First-principles data

crystal & case & functional & remark & result \\
\hline
an N vacancy with added F near the interface of Si3N4 on the polar faces of Al0.25Ga0.75N & 1.4 Å into the Al0.25Ga0.75N from interface 1, the metal face, (0001), of Al0.25Ga0.75N against Si3N4 & TASK & one site in one model; a metastable level in HSE06; the same calculation in HSE06 missed its lab check & defect transition level (+2/+1) above E$_V$ of Al$_{0.25}$Ga$_{0.75}$N 2.93 eV; defect transition level (+1/0) above E$_V$ of Al$_{0.25}$Ga$_{0.75}$N 2.14 eV \\
interstitial hydrogen near the interfaces of SiO$_2$ with the two polar faces of Al$_{0.25}$Ga$_{0.75}$N & 1.5 Å into amorphous SiO$_2$ from interface 1 (metal-polar Al$_{0.25}$Ga$_{0.75}$N(0001)/SiO$_2$), bonded to 1 N at charge +1 and to 1 Al at charge -1 & DFT (r2SCAN) & one site in one model; a metastable level in HSE06; the H stays a proton, with its electrons on the stack's own atoms; its depth differs with its charge; the same calculation in HSE06 missed its lab check & defect transition level (+1/0) above E$_V$ of Al$_{0.25}$Ga$_{0.75}$N 2.80 eV \\
N vacancy plus H close to the interface between Al$_2$O$_3$ and the (0001) face of Al$_{0.25}$Ga$_{0.75}$N & distance from interface 1 1.5 Å, within Al$_{0.25}$Ga$_{0.75}$N, (0001) Ga-face in contact with Al$_2$O$_3$ & hybrid DFT (HSE06) & one site in one model; a metastable level; includes a wider rearrangement of the stack; this method missed its lab check & defect transition level (+1/0) above E$_V$ of Al$_{0.25}$Ga$_{0.75}$N 1.94 eV \\